Calculated properties

crystal, space group, case, theory, remark, ΔE_sub [eV]
HgInGaTe4, I-4, "In-site Cd (CdIn), 1 of 5 replaced", DFT-PBE, -, 0.6
Laves phase RbBi2, -, "potassium substitutional on rubidium, 1 of 8 replaced", DFT-PBE, -, 0.0
MoS2, -, "S-site As (AsS) in a sheet, 1 of 24 replaced", DFT-r2SCAN, -, 2.2
B6P, R-3m, "B-site Si (SiB) (next to 5 B and 1 P), 1 of 24 replaced", PBE+D3, doubtful: it includes the strain energy of another functional's geometry, 3.7
Sn2S3Se, Imm2, "S-site P (PS) (site 3 of 3), 1 of 12 replaced", PBE+D3(BJ), doubtful: it includes the strain energy of another functional's geometry, 2.3
Mo4S3Se5, P3m1, "S-site P (PS) (site 1 of 3), 1 of 9 replaced", DFT-PBE, doubtful: it includes the strain energy of another functional's geometry, 1.5
W2S3Se, P3m1, "S-site P (PS) (site 3 of 3), 1 of 12 replaced", PET-MAD-S 1.6+D3(BJ) (machine-learned potential), -, 1.5
Mg2AgCuSb2, R3m, "Cu-site Cd (CdCu), 1 of 4 replaced", PET-OMat-S (machine-learned potential), -, 0.8
SrZrB4C4, P4/m, "Sr-site Ba (BaSr), 1 of 4 replaced", DFT (LDA), doubtful: it includes the strain energy of another functional's geometry, 1.4
Ti2AlC MAX phase, -, "C-site B (BC), 1 of 8 replaced", DFT-PBEsol, -, 1.6
rock-salt ZrN, Fm-3m, "Zr-site Ti (TiZr), 1 of 16 replaced", PET-OMat-S (machine-learned potential), -, 0.4
NbPbS2, P6_3/mmc, "S-site I (IS), 1 of 16 replaced", DFT-r2SCAN, -, 1.5
InGaZnO4, R3m, "Cd substituting for Ga, 1 in 4", PBE+D3(BJ), doubtful: it includes the strain energy of another functional's geometry, 3.6
Cs2PbO3, Cmc2_1, "Pb-site Sb (SbPb), 1 of 6 replaced", vdW-DF2, doubtful: it includes the strain energy of another functional's geometry, -1.3
Mo2S2SeTe, P3m1, "Se-site As (AsSe), 1 of 4 replaced", PBE+D3(BJ), -, 1.4
HfPtS2Se2, Pm, "Sb substituting for Se (next to 2 Hf and 1 Pt), 1 in 8", PET-OMat-S+D3(BJ) (machine-learned potential), -, 1.3
NbWS2Se2, P-6m2, "Se-site I (ISe), 1 of 8 replaced", PBE+D3(BJ), -, 0.5
HfSnO4, Cmmm, "Sb substituting for Hf, 1 in 4", MACE-MPA-0 (machine-learned potential), -, 6.5
Hg3ZnTe4, P-43m, "Te-site Sb (SbTe), 1 of 16 replaced", PET-MAD-S 1.6 (machine-learned potential), -, 1.0
BaScGeH, P-6m2, "Ba-site La (LaBa), 1 of 8 replaced", PW91, doubtful: it includes the strain energy of another functional's geometry, 0.2
Hf2Zr2N3, R3m, "Hf-site W (WHf) (6-fold site), 1 of 8 replaced", DFT-r2SCAN, doubtful: it includes the strain energy of another functional's geometry, 3.9
Ca2CuO2Br2, -, "S substituting for Br in a sheet, 1 in 8", r2SCAN+SOC, doubtful: it includes the strain energy of another functional's geometry, 1.9
Ga2S2Te, I4_1md, "Ga-site Pb (PbGa), 1 of 12 replaced", r2SCAN+rVV10, doubtful: it includes the strain energy of another functional's geometry, 1.8
Pb2ZrTiO6, P4mm, "Zr-site Bi (BiZr), 1 of 4 replaced", DFT-PBE, doubtful: it includes the strain energy of another functional's geometry, 8.4
HfSn2S5Se, P3m1, "Se-site Br (BrSe), 1 of 4 replaced", DFT (LDA), doubtful: it includes the strain energy of another functional's geometry, -1.0
SiC, P3m1, "C-site N (NC) (site 5 of 5), 1 of 20 replaced", PET-OMat-S (machine-learned potential), -, -1.1
Cd2Hg4S3Te3, P3m1, "S-site Bi (BiS) (next to 3 Cd and 1 Hg), 1 of 9 replaced", DFT-PBEsol, -, 1.9
Hf4C3N, Pm-3m, "C-site O (OC), 1 of 12 replaced", MACE-MPA-0 (machine-learned potential), -, -3.6
Nb2W2S5Se3, P3m1, "Se-site I (ISe) (site 2 of 3), 1 of 9 replaced", DFT-r2SCAN, doubtful: it includes the strain energy of another functional's geometry, 0.4
C54-TiSi2, -, "Ti-site Hf (HfTi), 1 of 12 replaced", SevenNet-l3i5 (machine-learned potential), -, 0.2
ZrWC, P3m1, "Zr-site Mn (MnZr), 1 of 9 replaced", DFT-PBE, -, 1.4
HfZr3S8, Pm, "Ta substituting for Zr (site 1 of 3), 1 in 6", SCAN, doubtful: it includes the strain energy of another functional's geometry, 2.9